First-principles data

A neutral Sn self-interstitial in Ge3Sn (#31) (Sn-rich environment, 32 atoms per supercell) was studied in PBEsol+D3 (remark: doubtful: it includes the strain energy of another functional's geometry), where its energy of formation equals 1.89 eV.

A neutral vacant Al site (next to 1 Ag and 11 Al) in AgAl6 (#12) (Al-rich environment, 28 atoms per supercell) was studied in GGA-PBEsol (remark: doubtful), where its energy of formation equals 0.73 eV.

A neutral Te vacancy (site 1 of 3) in WMoSeTe3 (P3m1) (24-atom cell, from the pure elements) was studied in GGA-PBE (remark: doubtful: it includes the strain energy of another functional's geometry), where its energy of formation equals 2.17 eV.

Within GGA-PBEsol, a neutral N vacancy (site 1 of 2) in beta-Si3N4 (P63/m) (28-atom cell, N-rich) (remark: doubtful) is found to have an energy of formation of 5.83 eV.

A neutral vacant C site (site 5 of 5) in C5Si4Sn (#160) (30 atoms per supercell, pure elements as reference) was studied in GGA-PBE, where its energy of formation equals 0.04 eV.

Within PET-OMat-S (machine-learned potential), a neutral Sb vacancy in Li6SbBi (R-3m) (under -0.5% of biaxial strain in the (0001) plane ({111} on the underlying cubic axes), 32-atom cell, from the pure elements) is found to have an energy of formation of 3.20 eV.

Within GGA-PBEsol, neutral interstitial H in Cu2GaInO4 (#164) (32 atoms per supercell, pure elements as reference) is found to have an energy of formation of 0.59 eV.

A neutral C interstitial in Ti7WC4 (R3m) (24-atom cell, from the pure elements) was studied in SCAN (remark: doubtful: it includes the strain energy of another functional's geometry), where its energy of formation equals -2.35 eV.